First-principles data

We ran PBE0-D3(BJ) on r2SCAN+rVV10 geometries on one CO2 molecule in SiO₂ in a low-density amorphous state (single-cell bottleneck, center-to-nearest-atom distance 3.01 Å in the pristine glass, closest approach 3.00 Å between C and O) (remark: not checked against measurements; the glass is a bond-switching model; what the saddle joins is unconfirmed; a lower path may be missing; the top is approximate, as no saddle converged) and found that its permeation activation energy E_P (maximum along the most favorable pathway through the glass, measured from the free gas) is -0.29 eV and its activation energy for diffusion, from the most stable site to the top of the easiest path through the glass is 0.16 eV.
When one CH4 molecule in Si₂₈B₂₄N₅₄C₈H₁₀ model of amorphous SiBCN with 8 at.% hydrogen (at one cell's bottleneck, in a ring of 5 Si, 3 B, 2 C and 6 N atoms, centred 1.58 Å from the nearest atom of the undisturbed glass, closest contact H to B 1.81 Å) is calculated with r2SCAN on r2SCAN+rVV10 geometries (remark: not checked against measurements; the glass is a bond-switching model; for the intact gas, which may also react with the glass), the permeation activation energy E_P (maximum along the most favorable pathway through the glass, measured from the free gas) is 1.99 eV and the activation energy for diffusion, from the most stable site to the top of the easiest path through the glass is 2.13 eV.
When one Ar atom in non-crystalline SiCN hydrogenated to 21 at.% H (cell formula Si₄₆N₃₂C₂₆H₂₈) (bottleneck ring of one model cell (9 Si, 4 C, 5 N), center-to-nearest-atom distance 1.34 Å in the undisturbed glass, minimum contact distance 2.05 Å (Ar···H)) is calculated with r2SCAN+rVV10 (remark: not checked against measurements; the glass is a bond-switching model), the permeation activation energy E_P (maximum along the most favorable pathway through the glass, measured from the free gas) is 2.67 eV, the activation energy for diffusion, from the most stable site to the top of the easiest path through the glass is 2.57 eV and the ΔZPE (permeation barrier) is 0.03 eV.
We ran r2SCAN on r2SCAN+rVV10 geometries on one Ne atom in organosilicate glass (SiCOH) with CH3/Si = 2/3 (Si₂₇C₁₈O₄₅H₅₄ model) (single-cell bottleneck, center-to-nearest-atom distance 1.65 Å in the pristine glass, closest approach 2.28 Å between Ne and H) (remark: not checked against measurements; the glass is a bond-switching model; the top is approximate, as no saddle converged) and found that its permeation activation energy E_P (maximum along the most favorable pathway through the glass, measured from the free gas) is 0.10 eV and its activation energy for diffusion, from the most stable site to the top of the easiest path through the glass is 0.16 eV.
We ran r2SCAN on r2SCAN+rVV10 geometries on one N2 molecule in Si₃₂C₁₆O₄₈H₃₂ supercell representing OSG (SiCOH) with one CH₂ bridge per three oxygen bridges (remark: not checked against measurements; the glass is a bond-switching model; in some cells the top is approximate, as no saddle converged) and found that its energy barrier for permeation from the gas phase to the highest saddle point on the most favourable path through the glass, median across 5 simulation cells is 0.78 eV and its migration barrier from the lowest-energy site to the highest saddle point on the most favorable path through the glass, median across 5 simulation cells is 0.83 eV.
We ran rev-vdW-DF2 on r2SCAN+rVV10 geometries on one CO molecule in amorphous organosilicate dielectric (SiCOH) containing one -CH3 group per silicon atom (simulated as Si₂₂C₂₂O₃₃H₆₆) (remark: not checked against measurements; the glass is a bond-switching model; may be too low, as a cell with no path isn't counted; in some cells a lower path may be missing, or the top is approximate, as no saddle converged, or what the saddle joins is unconfirmed) and found that its energy barrier for permeation from the gas phase to the highest saddle point on the most favourable path through the glass, median across 4 simulation cells is 0.23 eV and its migration barrier from the lowest-energy site to the highest saddle point on the most favorable path through the glass, median across 4 simulation cells is 0.45 eV.
We ran PBE0-D3(BJ) on r2SCAN+rVV10 geometries on one Kr atom in borophosphosilicate glass with three B and two P to 14 Si (modelled as Si28B6P4O75) (at one cell's bottleneck, in a ring of 5 Si, 2 B and 7 O atoms, centred 2.01 Å from the nearest atom of the undisturbed glass, closest contact Kr to O 2.63 Å) (remark: not checked against measurements; the glass is a bond-switching model; bonds of the glass change; counted from a lower form of the glass) and found that its permeation activation energy E_P (maximum along the most favorable pathway through the glass, measured from the free gas) is 2.21 eV and its activation energy for diffusion, from the most stable site to the top of the easiest path through the glass is 2.40 eV.
We ran rev-vdW-DF2 on r2SCAN+rVV10 geometries on one triplet O2 molecule in non-crystalline SiCN hydrogenated to 39 at.% H (cell formula Si₃₆N₂₂C₂₈H₅₄) (single-cell bottleneck, center-to-nearest-atom distance 2.02 Å in the pristine glass, closest approach 2.09 Å between O and H) (remark: not checked against measurements; the glass is a bond-switching model; the search can miss sites where the gas takes an electron or reacts) and found that its permeation activation energy E_P (maximum along the most favorable pathway through the glass, measured from the free gas) is 0.30 eV and its activation energy for diffusion, from the most stable site to the top of the easiest path through the glass is 0.45 eV.
We ran rev-vdW-DF2 on r2SCAN+rVV10 geometries on one Xe atom in phosphosilicate glass (P/Si molar ratio 0.125, simulated as Si₃₂P₄O₇₄) (at the migration bottleneck of one glass model, inside a ring with 9 Si, 1 P and 10 O members, centred 2.3 Å from the nearest atom before gas insertion, tightest contact 2.79 Å from guest Xe to host O) (remark: not checked against measurements; the glass is a bond-switching model) and found that its permeation activation energy E_P (maximum along the most favorable pathway through the glass, measured from the free gas) is 2.35 eV and its activation energy for diffusion, from the most stable site to the top of the easiest path through the glass is 2.60 eV.
When one N2 molecule in amorphous phase of Si₄O₅N₂ (diffusion bottleneck of a single cell, ring with 6 Si, 1 N and 5 O, center 1.98 Å from the nearest atom of the guest-free host, shortest contact d(N–O) = 2.49 Å) is calculated with rev-vdW-DF2 on r2SCAN+rVV10 geometries (remark: not checked against measurements; a learned potential made the glass), the permeation activation energy E_P (maximum along the most favorable pathway through the glass, measured from the free gas) is 1.75 eV and the activation energy for diffusion, from the most stable site to the top of the easiest path through the glass is 1.99 eV.
When one H2O molecule in amorphous phase of HfSiO₄ is calculated with PBE0-D3(BJ) on r2SCAN+rVV10 geometries (remark: not checked against measurements; a learned potential made the glass; for the intact gas, which may also react with the glass; in some cells a lower path may be missing, or the barrier is only a lower bound for its path, or the gas only turns or shifts at the saddle, or one of the path's saddles is unconfirmed, so the barrier may be too low), the energy barrier for permeation from the gas phase to the highest saddle point on the most favourable path through the glass, median across 5 simulation cells is 0.38 eV and the migration barrier from the lowest-energy site to the highest saddle point on the most favorable path through the glass, median across 5 simulation cells is 1.56 eV.
We ran r2SCAN+rVV10 on one Xe atom in hydrogenated amorphous silicon-carbon alloy (a-SiC:H) with 42 at.% H (model composition Si₄₀C₄₄H₆₀) (diffusion bottleneck in one simulation cell, ring of 14 Si + 11 C, center 1.14 Å from the nearest unperturbed host atom, closest contact d(Xe–H) = 2.35 Å) (remark: not checked against measurements; the glass is a bond-switching model) and found that its permeation activation energy E_P (maximum along the most favorable pathway through the glass, measured from the free gas) is 4.42 eV, its activation energy for diffusion, from the most stable site to the top of the easiest path through the glass is 3.28 eV and its ΔZPE (permeation barrier) is 0.02 eV.
When one Ne atom in methylated silica glass (SiCOH) with three Si atoms per methyl group (simulation cell Si₃₀C₁₀O₅₅H₃₀) (diffusion bottleneck in one simulation cell, ring of 9 Si + 9 O, center 2.15 Å from the nearest unperturbed host atom, closest contact d(Ne–H) = 2.27 Å) is calculated with rev-vdW-DF2 on r2SCAN+rVV10 geometries (remark: not checked against measurements; the glass is a bond-switching model), the permeation activation energy E_P (maximum along the most favorable pathway through the glass, measured from the free gas) is 0.16 eV and the activation energy for diffusion, from the most stable site to the top of the easiest path through the glass is 0.25 eV.
When one Ar atom in SiO₂ (amorphous, Si:OH = 6:1, model formula Si₃₆O₇₅H₆) is calculated with rev-vdW-DF2 on r2SCAN+rVV10 geometries (remark: not checked against measurements; the glass is a bond-switching model), the energy barrier for permeation from the gas phase to the highest saddle point on the most favourable path through the glass, median across 5 simulation cells is 0.98 eV and the migration barrier from the lowest-energy site to the highest saddle point on the most favorable path through the glass, median across 5 simulation cells is 1.24 eV.
We ran rev-vdW-DF2 on r2SCAN+rVV10 geometries on one CO2 molecule in amorphous silicon oxycarbide with 9% C and no H (modelled as Si42C10O64) (remark: not checked against measurements; the glass is a bond-switching model; for the intact gas, which may also react with the glass; in some cells one of the path's saddles is unconfirmed, so the barrier may be too low) and found that its energy barrier for permeation from the gas phase to the highest saddle point on the most favourable path through the glass, median across 5 simulation cells is 0.55 eV and its migration barrier from the lowest-energy site to the highest saddle point on the most favorable path through the glass, median across 5 simulation cells is 1.01 eV.
We ran r2SCAN on r2SCAN+rVV10 geometries on one HF molecule in fluorinated silicate glass (SiOF) containing 7 at.% F (Si₃₆F₈O₆₈ cell) (bottleneck geometry for a single cell: centre to nearest atom of the empty glass 2.06 Å, ring composition 7 Si and 7 O, shortest guest–glass separation H···O 1.77 Å) (remark: not checked against measurements; the glass is a bond-switching model) and found that its permeation activation energy E_P (maximum along the most favorable pathway through the glass, measured from the free gas) is 0.09 eV and its activation energy for diffusion, from the most stable site to the top of the easiest path through the glass is 0.45 eV.
When one H2 molecule in hydrogenated amorphous carbon (a-C:H) with 36% H (modelled as C96H54) (at one cell's bottleneck, centred 1.69 Å from the nearest atom of the undisturbed glass, closest contact H to H 1.77 Å) is calculated with r2SCAN+rVV10 (remark: this method missed its lab check on average over such films; the glass is a bond-switching model), the permeation activation energy E_P (maximum along the most favorable pathway through the glass, measured from the free gas) is 0.61 eV, the activation energy for diffusion, from the most stable site to the top of the easiest path through the glass is 0.72 eV and the ΔZPE (permeation barrier) is 0.14 eV.
We ran PBE0-D3(BJ) on r2SCAN+rVV10 geometries on one NO molecule in a-SiN:H with 20 at.% H (Si₄₄N₆₂H₂₆ model) (single-cell bottleneck, center-to-nearest-atom distance 1.8 Å in the pristine glass, closest approach 2.03 Å between O and H) (remark: not checked against measurements; the glass is a bond-switching model; bonds of the glass change; the search can miss sites where the gas takes an electron or reacts; for the intact gas, which may also react with the glass; the gas reacts beyond the saddle) and found that its permeation activation energy E_P (maximum along the most favorable pathway through the glass, measured from the free gas) is 1.98 eV and its activation energy for diffusion, from the most stable site to the top of the easiest path through the glass is 1.69 eV.
When one N2 molecule in Si₄₀O₄₀N₁₈C₁₀H₁₄ model of amorphous SiOCN with 11 at.% hydrogen is calculated with rev-vdW-DF2 on r2SCAN+rVV10 geometries (remark: not checked against measurements; the glass is a bond-switching model; for the intact gas, which may also react with the glass), the energy barrier for permeation from the gas phase to the highest saddle point on the most favourable path through the glass, median across 5 simulation cells is 0.96 eV and the migration barrier from the lowest-energy site to the highest saddle point on the most favorable path through the glass, median across 5 simulation cells is 1.26 eV.
We ran r2SCAN on r2SCAN+rVV10 geometries on one He atom in amorphous phase of Al₂O₃ (at the bottleneck of one cell, in a ring of 5 Al and 5 O atoms, centered 1.58 Å from the nearest atom of the unperturbed glass, shortest contact He–Al 1.74 Å) (remark: not checked against measurements; a learned potential made the glass; bonds of the glass change) and found that its permeation activation energy E_P (maximum along the most favorable pathway through the glass, measured from the free gas) is 1.98 eV and its activation energy for diffusion, from the most stable site to the top of the easiest path through the glass is 1.80 eV.